First-principles data

Formula, Space group, System, Functional, ΔH_sol(W) [eV], Dissolution energy of tungsten at saturation [eV], Volume change per W solute atom [Å3]
V8GaC4, C2/m, dilute W solute, DFT-r2SCAN, 0.24, 0.26, -0.1